Q: What does r2SCAN + harmonic transition-state theory give for a Si₂Ge-back-bonded Ge dangling bond near the interface of SiO2 with strain-free Si0.5Ge0.5(001) (0.9 Å into the Si0.5Ge0.5 from interface 1, total charge +1, reaction: Ge-H + H on an anion → bare Ge + H2) (remark: one path at one site in one model; the reactants have a lower arrangement; only H's modes are counted; no tunnelling; the same calculation in HSE06 missed its lab check)?
A: The hydrogen-to-deuterium isotope effect on the forward reaction rate at 125 °C is 4.2 and the hydrogen-to-deuterium isotope effect on the forward reaction rate at 400 °C is 2.5.

Task: estimate the r2SCAN + harmonic transition-state theory result for oxygen vacancy (V_O) close to the interface between amorphous Al2O3 and amorphous In3GaZn2O8 (2.4 Å into the amorphous In3GaZn2O8 from interface 2, total charge 0, reaction: the O vacancy + H2 → 2 H on its cations) (remark: one path at one site in one model; only H's modes are counted; no tunnelling; not checked against measurements).
Answer: hydrogen-to-deuterium isotope effect on the forward reaction rate at 125 °C 4.8, hydrogen-to-deuterium isotope effect on the forward reaction rate at 400 °C 2.9, deuterium kinetic isotope effect (k_H/k_D) for the backward reaction at 125 °C 2.7 and deuterium kinetic isotope effect (k_H/k_D) for the backward reaction at 400 °C 1.9

Task: estimate the r2SCAN + harmonic transition-state theory result for a Ga dangling bond (backed by three N) near the interface of SiO2 on the polar faces of GaN (0.7 Å into the GaN from interface 1, the Ga face, (0001), of GaN against SiO2, total charge 0, reaction: Ga-H + HF → Ga-F + H2) (remark: one path at one site in one model; the H2 is bound to the site; an end point may not be fully relaxed; more than one step, with one saddle converged; only H's modes are counted, with one too many at the saddle; no tunnelling; not checked against measurements).
Answer: hydrogen-to-deuterium isotope effect on the forward reaction rate at 125 °C 1.1 and hydrogen-to-deuterium isotope effect on the forward reaction rate at 400 °C 1.0

Q: What does r2SCAN + harmonic transition-state theory give for regular network Si-O bond near the interface of a-InGaZnO4 with an a-SiO2 overlayer (0.4 Å into the amorphous InGaZnO4 from interface 1, total charge 0, reaction: Si-O + H2S → Si-SH + H-O) (remark: one path at one site in one model; only H's modes are counted; no tunnelling; not checked against measurements)?
A: The hydrogen-to-deuterium isotope effect on the forward reaction rate at 125 °C is 2.5, the hydrogen-to-deuterium isotope effect on the forward reaction rate at 400 °C is 1.9, the deuterium kinetic isotope effect (k_H/k_D) for the backward reaction at 125 °C is 4.2 and the deuterium kinetic isotope effect (k_H/k_D) for the backward reaction at 400 °C is 2.6.